First-principles data

compound; symmetry; method; shear modulus [GPa]; Young's modulus (Y) [GPa]
orthorhombic Pa2Ni9P; Pmmm; r2SCAN; 75; 201